First-principles data

| Crystal | Case | Method | Remark | Result |
|---|---|---|---|---|
| amorphous HfO2 with 6.7×10¹⁴ OH/cm² | reaction [C6H6N]* + Hf(OiPr)4 → OiPr* + [C6H6N]Hf(OiPr)3 (Hf(OiPr)4 = tetraisopropoxohafnium) at a full inhibitor layer of aniline (bound by aniline + OH* → C6H6N* + H2O; 4.2 per nm²), 10 Pa gas pressure, 1.19 nm² cell | transition-state theory on r²SCAN+rVV10 | not checked against measurements; from a constrained structure, not a true saddle; one patch of a glass that a learned potential made; with estimated vibrations | log10(k_rev/s⁻¹) at 250 °C 3.4; log10 of the fraction of impinging molecules that react at 250 °C -15.0 |
| α-cristobalite SiO2(101) with 4.9 single silanols per nm² | bis(cyclopentadienyl)ruthenium adsorbed, 1.63 nm² cell | HSE06-D3(BJ)//r²SCAN+rVV10 | not checked against measurements | adsorption energy for molecular (undissociated) adsorption, negative if favourable -0.89 eV |
| amorphous WO3 with 4.1 OH per nm² (a model of tungsten's native oxide), carrying the product of Ru(PhEt)(Et-chd) → Ru(PhEt)* + Et-chd | reaction Ru(PhEt)* + H2 → RuH(PhEt)* + H* (with that H on an atom that held the fragment), lateral cell area: 1.46 nm² | r²SCAN+rVV10 | one patch of a glass that a learned potential made; the precursor's own reaction is doubtful | Bader atomic charge of the O atom taking part in the reaction, at the transition state -1.12 e; Bader atomic charge of the Ru atom taking part in the reaction, at the transition state 0.96 e |
| clean copper (111) surface | reaction Hf(NMe2)4 → C8H23HfN4* + H* (by C-H scission; Hf(NMe2)4 = tetrakis(dimethylamido)hafnium) at a full inhibitor layer of butyltrihydroxysilane (bound by Si(nBu)(OH)3 → SiC4H11O3* + ½ H2; 5.4 per nm²), lateral cell area: 1.48 nm² | optB88-vdW//r²SCAN+rVV10 | not checked against measurements; a surface atom is drawn up, over an unknown barrier; from a constrained structure, not a true saddle; the reference layer relaxed to a lower form | energy of the transition state with respect to the separated reactants 2.13 eV; E_TS − E_IS, with the adsorbed state as initial state (IS) 2.85 eV |
| clean ruthenium (0001) surface | methanesulfonic acid adsorbed, 10 Pa gas pressure, 1.01 nm² cell | transition-state theory on rev-vdW-DF2//r²SCAN+rVV10 | this method missed its lab check on desorption; a lower, reacted state exists | base-10 logarithm of the equilibrium fractional coverage of the intact adsorbate at 250 °C, without reactions -4.9 |
| clean tungsten (110) surface | isopropoxodimethylaluminium adsorbed on a full inhibitor layer of aniline (bound by aniline → C6H6N* + ½ H2; 2.7 per nm²), less one molecule per cell,, lateral cell area: 1.48 nm² | r²SCAN+rVV10 | - | nearest-neighbor distance from the molecule's Al to surface W 2.76 Å; height of the precursor Al atom above the topmost heavy atom of the undisturbed layer -0.2 Å; net molecular charge in the adsorbed state (Bader partitioning) -0.10 e |
| clean TiN(100) | reaction ZrCp(NMe2)3 → Zr(NMe2)3* + C5H5* (ZrCp(NMe2)3 = (cyclopentadienyl)tris(dimethylamido)zirconium), 10 Pa gas pressure, 1.16 nm² cell | transition-state theory on r²SCAN+rVV10 | this method missed its lab check on sticking probabilities; crowded by its periodic images; from a constrained structure, not a true saddle; the product can fall back, so it assumes a further step that takes 1 s; with estimated vibrations | log10(r_net / s⁻¹) per site at 150 °C, competing reactions neglected -1.9; log10(r_net / s⁻¹) per site at 250 °C, competing reactions neglected -1.0; log10(r_net / s⁻¹) per site at 350 °C, competing reactions neglected -1.3; log10(r_net / s⁻¹) per site at 450 °C, competing reactions neglected -3.5 |
| clean rhodium (111) surface | reaction SiMe3(NMe2) → C5H14NSi* + H* (by C-H scission; SiMe3(NMe2) = (dimethylamino)trimethylsilane), 10 Pa gas pressure, 0.99 nm² cell | transition-state theory on optB88-vdW//r²SCAN+rVV10 | r2SCAN+rVV10 missed its lab check on sticking probabilities; assumes that the H is carried off; its electronic state is in doubt; r2SCAN+rVV10's magnetism here may be an artefact; with estimated vibrations | log10(r_net / s⁻¹) per site at 150 °C, competing reactions neglected 4.4; log10(r_net / s⁻¹) per site at 250 °C, competing reactions neglected 4.3; log10(r_net / s⁻¹) per site at 350 °C, competing reactions neglected 4.1; log10(r_net / s⁻¹) per site at 450 °C, competing reactions neglected 3.5 |
| amorphous Si3N4 with surface densities of 4.3 NH2 and 4.3 NH per nm² | bis(ethylcyclopentadienyl)ruthenium adsorbed on a full inhibitor layer of pinacolborane (bound by HBpin + H* → BC6H12O2* + H2; 1.7 per nm²), less one molecule per cell,, lateral cell area: 1.16 nm² | transition-state theory on optB88-vdW//r²SCAN+rVV10 | not checked against measurements; one patch of a glass that a learned potential made; the slab has a lower form; with estimated vibrations | Arrhenius parameter E_a of molecular desorption at 250 °C 1.38 eV; base-10 logarithm of the rate constant for desorption of the intact molecule in s⁻¹ at 150 °C 1.8; base-10 logarithm of the rate constant for desorption of the intact molecule in s⁻¹ at 250 °C 5.0; base-10 logarithm of the rate constant for desorption of the intact molecule in s⁻¹ at 350 °C 7.1 |
| amorphous Al2O3 with 7.2×10¹⁴ OH/cm² | reaction MoF6 → MoF5* + F* at a full inhibitor layer of (dimethylamino)trimethylsilane (bound by SiMe3(NMe2) + H* → SiC3H9* + C2H7N; 2.7 per nm²), 10 Pa gas pressure, 1.11 nm² cell | transition-state theory on optB88-vdW//r²SCAN+rVV10 | not checked against measurements; one patch of a glass that a learned potential made; the slab has a lower form; with estimated vibrations | log10 of the first-order rate constant for reaction of the adsorbed species, in s⁻¹, at 400 °C -7.5 |
| clean distorted cubic-phase TaN(100) | HfCl4 adsorbed on a full inhibitor layer of acetic acid (bound by AcOH → C2H3O2* + ½ H2; 5.2 per nm²), lateral cell area: 1.54 nm² | optB88-vdW//r²SCAN+rVV10 | not checked against measurements; its electronic state is in doubt; the ideal slab's distortion is peculiar to this cell | adsorption energy for molecular (undissociated) adsorption, negative if favourable -0.44 eV |
| wurtzite CoO(0001) with 5.7 bridging OH per nm² (a model of cobalt's native oxide), carrying the product of MoOF4 → MoOF3* + F* | reaction MoOF3* + H2 → MoHF3(OH)*, 10 Pa gas pressure, 1.40 nm² cell | transition-state theory on HSE06-D3(BJ)//r²SCAN+rVV10 | not checked against measurements; its electronic state is in doubt; the precursor's own reaction is doubtful; the product can fall back, so it assumes a further step that takes 1 s; with estimated vibrations | log10(r_net / s⁻¹) per site at 150 °C, competing reactions neglected -24.1; log10(r_net / s⁻¹) per site at 250 °C, competing reactions neglected -21.6; log10(r_net / s⁻¹) per site at 350 °C, competing reactions neglected -19.8; log10(r_net / s⁻¹) per site at 450 °C, competing reactions neglected -18.6 |